Computed values

| compound | space group | method | remark | formation energy [eV per atom] |
|---|---|---|---|---|
| ScCa₃NSb₂ | #71 | MACE-MPA-0 (machine-learned potential) | - | -1.18 |
| wurtz-stannite MnCu₂SiSe₄ | - | DFT (PBEsol) | - | -0.29 |
| copper indium gallium telluride CuInGaTe₄ | #16 | SevenNet-0 (machine-learned potential) | doubtful: it relaxed to a cell whose proportions differ from the given one's by over 8% | -0.30 |
| InAgS₂O₈ | #12 | DFT (r2SCAN) | - | -1.46 |
| Ga₂Y₂Ge₂N | #139 | PET-MAD-S 1.6 (machine-learned potential) | - | -0.66 |
| GaY₈Sb₃Te₄ | #166 | DFT (PBEsol) | - | -1.26 |
| La3Cu7Pd2 | R-3m | DFT (LDA) | doubtful: it includes the strain energy of another functional's geometry | -0.23 |
| SiSn | P63mc | DFT (PBEsol) | - | 0.15 |
| RuRh₂Al₃ intermetallic | #123 | DFT (PBEsol) | - | -0.95 |
| barium platinum nickel antimonide Ba₂PtNiSb₂ | #187 | rev-vdW-DF2 | doubtful: it includes the strain energy of another functional's geometry | -0.78 |
| zinc nickel oxide ZnNiO₂ | #47 | DFT (r2SCAN) | doubtful: it includes the strain energy of another functional's geometry | -1.37 |
| HgTeSe₂ | #12 | rev-vdW-DF2 | - | -0.08 |
| RbCsAs₂O₅ | #1 | WC | doubtful: it includes the strain energy of another functional's geometry | -1.58 |
| La4Rh4InPb | C2/m | DFT (r2SCAN) | - | -0.76 |
| rubidium hexafluororuthenate(V) (RbRuF₆) | #166 | DFT (PBEsol) | - | -2.15 |
| gold palladium tin antimonide Au₆Pd₂Sn₃Sb | #25 | vdW-DF-cx | doubtful: it includes the strain energy of another functional's geometry | 0.14 |